Simulation summary

Compound & Symmetry & Method & Remark & Relative energy E$_{rel}$ (reference: P4/mbm structure) [meV/atom] \\
\hline
cubic LaFeO$_3$ & Pm$\bar{3}$m & optB88-vdW+U+SOC & doubtful: it includes the strain energy of another functional's geometry & 45.55 \\